Crystal	Space group	Case	Theory	Remark	Result
PbSiCSn	Pmn21	-	PBEsol	-	computed bandgap 0.0 eV
tantalum vanadium oxide TaVO5	Pm	-	HSE06	-	computed bandgap 2.2 eV
barium strontium titanium oxide BaSrTi2O6	P4/mmm	biaxial ε∥ = +1.5%, (001) plane	rigid-ion Morse (force field)	-	strain energy per atom 3.833 meV per atom; average in-plane stress (tensile positive) 3.224 GPa
BaIn2	P4/nmm	-1.5% uniaxial strain along [110]	PBEsol	doubtful: the k-mesh, or the interpolation on it, may be too coarse	axial stress under uniaxial loading (tensile positive) -0.302 GPa
ZrS2	P-3m1	-	TASK	-	computed smallest direct gap 2.101 eV
FeCoPd2 intermetallic	Cmmm	-	PBE	-	D_calc 10.00 g/cm³; mean distance to the closest neighbouring atom 2.675 Å; length of lattice vector a 5.374 Å; b-axis lattice constant 7.537 Å; length of lattice vector c 2.685 Å; average Pd-site bond length (12 nearest neighbors) 2.679 Å
Sb2Ge3O9	-	sheet	LAK	-	IP 6.7 eV
ordered In1.5Ga0.5O3	R32	biaxial ε∥ = +2.25%, (10-10) plane	PBEsol	-	strain energy per atom 8.993 meV per atom; average in-plane stress (tensile positive) 5.526 GPa